Formula; Space group; Case; Method; Volume [Å³ per atom]
yttrium scandate (YScO₃); P6₃/mmc; -; r2SCAN; 13.5
Pb0.486Ca0.514Te; Fm-3m; random alloy; r²SCAN+rVV10; 33.2